compound	theory	remark	reaction energy (electronic) [eV]	ΔrG at 200 °C, pi = 1 bar for every gas [eV]	ΔrG at 300 °C, pi = 1 bar for every gas [eV]	ΔrG at 400 °C, pi = 1 bar for every gas [eV]
reaction MoOF4(g) + 19/9 CH3CH(CH3)OH(g) → Mo(s) + 2 CH3C(CH3)O(g) + 1/3 CO2(g) + 4/9 H2O(g) + 4 HF(g)	rev-vdW-DF2	this method missed its lab check, putting depositions too far uphill	3.15	0.31	-0.22	-0.76
the reaction Ru(C2H5)Cp(CO)2(g) + 7 HCOOH(g) → Ru(s) + 16 CO(g) + 12 H2(g)	r2SCAN+rVV10//rev-vdW-DF2	this method missed its lab check, putting depositions too far uphill	20.81	4.42	1.67	-1.09